Calculated properties

When unstrained SnO2 (cassiterite, P42/mnm) is measured, the density is 6.9 g/cm³ (average for mineral). When unstrained SnO2 (tetragonal, P42/mnm) is measured, a = 4.761, c = 3.201 Å (polycrystal, minority phase in sintered SnTe pellet, powder XRD Rietveld). r2SCAN gives rutile SnO2 in P42/mnm (+1% biaxial strain in the (100) plane) a lattice parameter c of 3.240 angstrom, a mass density of 6.820 g/cm³, an avg. NN distance rNN of 2.062 angstrom, a d_min(O–first shell) of 2.062 angstrom, a maximum first-shell bond length around oxygen of 2.080 angstrom and a strain component in the direction normal to (100) of -1.264 %.